DFT results

Task: estimate the DFT-HSE06 result for Cd4AsSe2I (space group Ama2).
Answer: computed band gap 0.71 eV

Task: estimate the DSH result for Mg2Cu4SiGeS6Se2 (space group Cm) (at p = 10 GPa).
Answer: computed band gap 2.97 eV

Q: What does BLYP give for WPt2Se4STe (space group Cm)?
A: The computed band gap is 0.00 eV.

Task: estimate the TASK result for AlGaS2 (space group Cm) (fixed AlGaSe2 cell).
Answer: computed band gap 2.87 eV